Mn replacing Ni at the (011) twin boundary in NiSi with the MnP structure, substituting on the most compressed Ni site, one solute atom per 0.66 nm² by r2SCAN (remark: not checked against measurements) -> segregation energy from a substitutional site in bulk NiSi (negative if bound) 0.01 eV